## Ru(0001) with one hcp-bound O atom per four top-layer Ru atoms (2×2 periodicity), Cl atom (bonded to 3 Ru of the surface) of reacted SOCl2 (split into OS (on Ru) and 2 × Cl (on Ru)), coverage = 0.99/nm2
r2SCAN ΔSCF on r2SCAN+rVV10 geometries results
remark: not checked against measurements; other products may be lower
Cl 2p3/2 core-electron binding energy shift (ΔCEBE) relative to Cl bound to S in an isolated SOCl2 molecule once the adsorbate-free substrate's work function is added: -2.81 eV
initial-state Cl 2p3/2 chemical shift referenced to S-bonded Cl in the free SOCl2 molecule, after adding the surface's pre-adsorption work function: 0.22 eV
Cl 2p3/2 core-level shift minus its initial-state part, both relative to Cl bonded to S in gas-phase SOCl2 and with the adsorbate-free surface work function added: -3.03 eV